1. rubidium potassium gold silicide (RbK2AuSi4) [No. 59]: r2SCAN+rVV10 bulk modulus K 26 GPa
2. K2PtBi2 [Cmcm]: r2SCAN+rVV10 bulk modulus K 19 GPa
3. Tl2HgGeSe4 [I-42m]: r2SCAN+rVV10 bulk modulus K 32 GPa
4. DyAl3 intermetallic [No. 221]: r²SCAN bulk modulus K 85 GPa